Task: estimate the PBEsol result for the band of the O-H stretch of hydrogen-bonded OH bonded to Si (one mode per cell) at the reacting site after the step O-MoOCl3* + NH3 → O-MoOCl2(NH2)* + HCl (earlier: MoOCl4 binds at O-H and loses Cl as HCl) on α-cristobalite SiO2(101) with 4.9 single silanols per nm² (1.6 nm² cell) (remark: such values missed their lab check in r2SCAN+rVV10; the product may have lower forms).
Answer: vibrational frequency in the harmonic approximation 3216 cm^-1